First-principles data

Formula	Symmetry	Theory	Density [g/cm³]	Mean distance to the nearest neighbour [Å]	Lattice constant a [Å]	Lattice constant c [Å]	Mean distance from the Ta site to its 3 nearest neighbours [Å]
TaCrAlC	No. 186	PBEsol	8.998	2.183	2.972	13.12	2.158